crystal & theory & remark & result \\
\hline
one Ca atom on free-standing monolayer 1H-WSe2 with a vacancy of one W and three of its Se neighbours (cut from the upper face) & HSE06+rVV10 on r²SCAN+rVV10 geometries & not checked against measurements; leaving the opening costs more & through-sheet diffusion barrier from above, starting at the landing site 0.81 eV; penetration barrier from below, relative to the landing site 0.45 eV; barrier to cross the sheet from its most stable binding site 0.92 eV \\
one Cr atom on free-standing pristine monolayer 1H-MoS2, at 4% biaxial tension & r²SCAN+rVV10 & not checked against measurements; assumes that the spin changes freely & through-sheet diffusion barrier from where the atom lands 1.77 eV \\
isolated Au atom on free-standing monolayer 1H-MoS2 stretched biaxially by 6%, with two closest-spaced S vacancies on opposite faces & RPBE on r²SCAN+rVV10 geometries & not checked against measurements; leaving the opening costs more & through-sheet diffusion barrier from where the atom lands 0.30 eV \\
one Nb atom on free-standing monolayer 1T-PtS2 with two S vacancies, one in each face and as close as they can be & HSE06+rVV10 on r²SCAN+rVV10 geometries & not checked against measurements; may not be converged; the empty opening is metastable; a trap on the path costs more to leave & through-sheet diffusion barrier from where the atom lands 0.82 eV \\
one Si atom on free-standing monolayer 1H-WSe2 with two Se vacancies, one in each face and as close as they can be & r²SCAN+rVV10 & r2SCAN+rVV10 missed the one such barrier measured; bonds of the sheet break open; only between two bound sites, not for getting free; leaving the opening costs more & permeation barrier across the sheet relative to the landing site 1.77 eV \\